Simulation summary

When BaSiN2 (No. 122) is calculated with DFT (r2SCAN) (remark: without LO-TO splitting), the highest zone-center phonon frequency is 996 cm⁻¹.